{"compound": "Ba5Ga5Pb", "space_group": "P-6m2, no. 187", "method": "PBEsol with the coupling to phonons", "Sommerfeld constant γ [mJ/(mol K²)]": 12.19}
{"compound": "cubic perovskite potassium magnesium hydride", "method": "HSE06+D3", "calculated minimum vertical gap between the valence and conduction bands [eV]": 6.22, "ρ [g/cm^3]": 1.84, "energy above the lowest-energy combination of other phases [meV atom⁻¹]": -20}
{"compound": "alpha-sodium amide", "space_group": "Fddd, no. 70", "method": "r²SCAN", "ΔEf [eV per atom]": -0.4, "experimental value": "formation enthalpy = -123.8 kJ/mol (298.15 K)"}
{"compound": "SrPt2Al2", "space_group": "I4/mmm, no. 139", "method": "r²SCAN", "volume [Å^3/atom]": 20}
{"compound": "CaZn2Al2", "space_group": "I4/mmm, no. 139", "method": "r²SCAN", "total solar absorptance of a smooth, flat surface [%]": 37, "−Re(ε)/Im(ε) at a wavelength of 633 nm": 0.00, "reflectance R at λ = 633 nm [%]": 54, "visible light transmittance of a film 10 nm thick [%]": 18, "variation of reflectance R with polarisation at 633 nm [points]": 8, "ratio of the second-largest to the largest principal plasma energy": 1}
{"compound": "potassium aluminum molybdate", "space_group": "R-3, no. 148", "method": "r²SCAN", "volume [Å^3/atom]": 15}
{"compound": "Ti2In5", "space_group": "Cmmm", "method": "r²SCAN", "ρ [g/cm^3]": 7.17, "cohesive energy [eV per atom]": 3.22, "density of states at the Fermi level [per eV per atom]": 0.343}
{"compound": "cubic barium metaplumbate", "method": "r2SCAN with spin-orbit coupling", "signed inversion gap at the r2SCAN level (positive if normal, negative if inverted) [eV]": -0.57}